## InAlO₃ (space group R32), Si-for-In substitution (Si(In)), on 1 of 8 sublattice sites
DFT-PBEsol results
calculated widest gap near the Fermi level: 2.201 eV
calculated gap between filled and empty levels: 0.000 eV

## willemite-II Si₃N₄, neutral N vacancy (V(N)), 28-atom supercell
PBEsol0 results
calculated widest gap near the Fermi level: 2.540 eV
calculated gap between filled and empty levels: 0.000 eV
net spin moment of the cell: 1 μB
largest spin moment on one atom: 0.096 μB
experimental value: undoped Si3N4 (amorphous): band gap = 5.0 eV (stoichiometric)

## cubic diamond (C), substitutional P (P(C)), on 1 of 54 sublattice sites
AM05 results
calculated widest gap near the Fermi level: 3.597 eV
calculated gap between filled and empty levels: 0.000 eV
experimental value: undoped C (diamond, Fd-3m): band gap = 5.5 eV (bulk)

## SnGe₃Si₂N₈ (space group Pm), neutral antisite Sn on the Ge sublattice (Sn(Ge)) (site 1 of 3), 28-atom supercell
PBE+D3 results
calculated widest gap near the Fermi level: 2.138 eV
calculated gap between filled and empty levels: 2.138 eV

## SiGe₅N₈ (space group Pm), neutral H interstitial (Hᵢ), 28-atom supercell
DFT (LDA) results
calculated widest gap near the Fermi level: 2.462 eV
calculated gap between filled and empty levels: 0.000 eV

## InGaAl₂P₄ (space group P4̄m2), Bi-for-P substitution (Bi(P)) (next to 2 Al and 2 Ga), 12.5% Bi doping
WC results
calculated widest gap near the Fermi level: 0.873 eV
calculated gap between filled and empty levels: 0.873 eV

## Mg₄SSe₃ (space group R3m), Cl-for-Se substitution (Cl(Se)) (site 1 of 3), on 1 of 12 sublattice sites
DFT (LDA) results
calculated widest gap near the Fermi level: 2.313 eV
calculated gap between filled and empty levels: 0.000 eV

## Al₂NP (space group R3m), neutral O interstitial (Oᵢ), -1.5% biaxial strain in the (0001) plane of the ordered structure, 28-atom supercell
r²SCANh results
calculated widest gap near the Fermi level: 0.500 eV
calculated gap between filled and empty levels: 0.500 eV